Computed values

At the rev-vdW-DF2//r2SCAN+rVV10 level, the etch step (*Si)3Si(CH3) + H2O(g) → (*Si)3Si(OH) + CH4(g) (H2O replacing CH3) on Si(111), with one CH3 on each top Si atom (A = 1.15 nm² per surface cell) (remark: not checked against measurements) shows a binding energy of the reactant on the surface before reaction (negative if bound) of -0.10 eV, an energy of reaction between the separated reactants and the separated products of -0.90 eV, a reaction energy from the separated reactants to the adsorbed products, before desorption of -1.01 eV and an E$_{des}$(product) of 0.12 eV.